Computed values

compound; space group; functional; formation energy per atom [eV atom⁻¹]
CdSnMg2O4 (cadmium tin magnesium oxide); No. 25; r²SCAN+rVV10; -1.8